With HSE06, we obtain for trigonal AcH2I (space group #164) a theoretical band-gap energy of 3.5 eV.
Calculations on tetragonal NdRbSe4 (space group #125) with r2SCAN+rVV10 (remark: 4f levels left out) yield a distance to the convex hull of 0.0 meV atom⁻¹ and a density of 5.21 g cm⁻³.